Simulation summary

Task: estimate the r²SCAN+rVV10 result for C4Cl3CoO4Si [R3, no. 146] (-1.5% uniaxial strain along [11-20]).
Answer: calculated minimum direct energy gap 4.141 eV

Task: estimate the r²SCAN+SOC result for Nb3Se4 [P63/m, no. 176].
Answer: electronic density of states near the Fermi level (within about 0.4 eV) 0.421 states/eV per atom

Q: What does rMS-RPBEl give for ScPt2Zn [P4/mmm]?
A: The electronic density of states near the Fermi level (within about 0.2 eV) is 0.268 states/eV per atom.

Q: What does DFT-r2SCAN give for Sc2BiSbO6 [R3]?
A: The shear modulus (VRH average) is 39.54 GPa, the VRH-averaged elastic modulus E is 90.51 GPa, the elastic modulus C11 is 137.9 GPa, the elastic modulus C12 is 43.49 GPa and the elastic modulus C13 is -4.20 GPa.